PET-OMat-S+D3(BJ) (machine-learned potential) run on rubidium lithium selenide (RbLiSe) [#129], under uniaxial strain of +2.4% in the [100] direction finished: energy relative to the unstrained cell = 1.678 meV/atom, uniaxial stress, positive in tension = 0.882 GPa
SevenNet-l3i5 (machine-learned potential) run on Ni3N [P6322], +3% biaxial strain in the (10-10) plane, other dimensions held finished: energy relative to the unstrained cell = 17.54 meV/atom, mean in-plane stress, positive in tension = 8.896 GPa
r²SCAN run on Sr2TaNO3 [Immm], +3% biaxial strain in the (001) plane, other dimensions held (remark: doubtful: two programs disagree under PBEsol) finished: energy relative to the unstrained cell = 27.35 meV/atom
PBEsol run on In3Ga4BSb8 [P3m1], +1.2% uniaxial strain along [11-20] finished: energy relative to the unstrained cell = 0.758 meV/atom, uniaxial stress, positive in tension = 0.780 GPa
PET-MAD-S 1.6 (machine-learned potential) run on ordered Zr₀.₅Ti₁.₅B [#2], -1.5% biaxial strain parallel to (100) finished: energy relative to the unstrained cell = 5.777 meV/atom, mean in-plane stress, positive in tension = -4.322 GPa
SevenNet-l3i5 (machine-learned potential) run on TiCo₄Pt intermetallic [#216], -1% biaxial strain parallel to (111) finished: energy relative to the unstrained cell = -2.481 meV/atom, mean in-plane stress, positive in tension = -1.989 GPa
PBEsol run on ordered Ge₀.₃₇₅Sn₀.₃₇₅Si₀.₂₅ [#8], +1.5% biaxial strain in (001), no Poisson relaxation finished: energy relative to the unstrained cell = 4.539 meV/atom, mean in-plane stress, positive in tension = 1.926 GPa
MACE-MPA-0 (machine-learned potential) run on cesium indium bismuth hydride (CsInBiH) [#156], -1% biaxial strain parallel to (0001) finished: energy relative to the unstrained cell = 0.891 meV/atom, mean in-plane stress, positive in tension = -0.421 GPa
PET-OMat-S (machine-learned potential) run on lead yttrium niobium oxide (Pb₂YNbO₆) [#12], +1.6% biaxial strain parallel to (001) finished: energy relative to the unstrained cell = 4.251 meV/atom, mean in-plane stress, positive in tension = 2.855 GPa
r²SCAN run on MnFe₂Ni intermetallic [#123], +0.8% biaxial strain parallel to (001) (remark: doubtful) finished: energy relative to the unstrained cell = 0.562 meV/atom, mean in-plane stress, positive in tension = 0.906 GPa
PET-OMat-S (machine-learned potential) run on thallium tin chloride (Tl₂SnCl₆) [#225], -0.75% biaxial strain parallel to (001) finished: energy relative to the unstrained cell = 0.176 meV/atom, mean in-plane stress, positive in tension = -0.130 GPa
Vashishta (force field) run on 33R-SiC [R3m], -2.4% biaxial strain in the (10-10) plane finished: energy relative to the unstrained cell = 16.59 meV/atom, mean in-plane stress, positive in tension = -10.98 GPa
SCAN+rVV10 run on silver gallium sulfide (AgGaS₂) [#156], under uniaxial strain of +3% in the [112̄0] direction finished: energy relative to the unstrained cell = 2.663 meV/atom, uniaxial stress, positive in tension = 1.846 GPa
MACE-MPA-0 (machine-learned potential) run on Co₆NiTa₂V₂ intermetallic [#156], -1.5% biaxial strain parallel to (0001) finished: energy relative to the unstrained cell = 7.783 meV/atom, mean in-plane stress, positive in tension = -6.704 GPa
PET-OMat-S (machine-learned potential) run on calcium indium vanadium fluoride (CaInVF₆) [#149], under uniaxial strain of +1% in the [0001] direction finished: energy relative to the unstrained cell = 0.098 meV/atom, uniaxial stress, positive in tension = 0.177 GPa
HSE06+D3(BJ) run on ordered Zr₀.₅Ti₀.₅Se₂ [#10], under uniaxial strain of -1% in the [010] direction finished: energy relative to the unstrained cell = 0.893 meV/atom, uniaxial stress, positive in tension = -1.264 GPa
PBEsol run on lanthanum silver sulfide (La₅AgS₈) [#82], +0.8% biaxial strain parallel to (100) finished: energy relative to the unstrained cell = 0.759 meV/atom, mean in-plane stress, positive in tension = 0.904 GPa
PBEsol run on Ga₄BPAs₄ [#44], +2% biaxial strain parallel to (100) finished: energy relative to the unstrained cell = 8.786 meV/atom, mean in-plane stress, positive in tension = 3.421 GPa
PBEsol run on fcc Au, uniaxially strained by +2.4% along [110], zero transverse strain (remark: doubtful: the k-mesh, or the interpolation on it, may be too coarse) finished: energy relative to the unstrained cell = 4.113 meV/atom, uniaxial stress, positive in tension = 3.656 GPa
LDA run on tin magnesium fluoride (SnMg₂F₆) [#189], uniaxially strained by +1% along [0001], zero transverse strain finished: energy relative to the unstrained cell = 0.194 meV/atom, uniaxial stress, positive in tension = 1.158 GPa
r2SCAN+D3(BJ) run on C₂H₄O₂SSe [#7], uniaxially strained by -3% along [010], zero transverse strain finished: energy relative to the unstrained cell = 1.051 meV/atom, uniaxial stress, positive in tension = -1.022 GPa
r²SCAN run on Cs2KYBr6 [Fm-3m], +1.2% biaxial strain in the (001) plane finished: energy relative to the unstrained cell = 1.252 meV/atom, mean in-plane stress, positive in tension = 0.454 GPa
PET-OMat-S (machine-learned potential) run on SiGe [P-4m2], +0.5% biaxial strain in the (100) plane finished: energy relative to the unstrained cell = 0.529 meV/atom, mean in-plane stress, positive in tension = 0.802 GPa
MACE-MPA-0 (machine-learned potential) run on yttrium uranium oxide (YUO₄) [#123], +2.4% biaxial strain in (001), no Poisson relaxation finished: energy relative to the unstrained cell = 22.22 meV/atom, mean in-plane stress, positive in tension = 10.95 GPa
r²SCAN run on cesium zinc phosphide (CsZnP) [#187], under uniaxial strain of -1.6% in the [11̄00] direction finished: energy relative to the unstrained cell = 2.100 meV/atom, uniaxial stress, positive in tension = -1.493 GPa
HSE06 run on LiNbIrAl intermetallic [#111], +1.6% biaxial strain in (100), no Poisson relaxation finished: energy relative to the unstrained cell = 8.918 meV/atom, mean in-plane stress, positive in tension = 5.909 GPa
MACE-MPA-0 (machine-learned potential) run on ordered Ga₀.₂Al₀.₈As₀.₈Sb₀.₂ [#44], +1.5% biaxial strain in (001), no Poisson relaxation finished: energy relative to the unstrained cell = 4.964 meV/atom, mean in-plane stress, positive in tension = 2.076 GPa
Tersoff (force field) run on CSi₅ [#155], -1% biaxial strain parallel to (0001) finished: energy relative to the unstrained cell = 2.991 meV/atom, mean in-plane stress, positive in tension = -3.064 GPa
PBEsol run on Ba2Mg2Sb3 [C2/m], +1% uniaxial strain along [001] finished: energy relative to the unstrained cell = 0.613 meV/atom, uniaxial stress, positive in tension = 0.607 GPa
GFN1-xTB (tight binding) run on InN [F-43m], +2.25% shear strain between [110] and [001] finished: energy relative to the unstrained cell = 0.839 meV/atom, shear stress = 0.805 GPa
r²SCAN run on NaAgZnSnS₄ [#82], +1% biaxial strain parallel to (100) finished: energy relative to the unstrained cell = 0.630 meV/atom, mean in-plane stress, positive in tension = 0.448 GPa
PET-OMat-S (machine-learned potential) run on TaRu intermetallic [#123], under uniaxial strain of +0.75% in the [001] direction finished: energy relative to the unstrained cell = 0.617 meV/atom, uniaxial stress, positive in tension = 1.651 GPa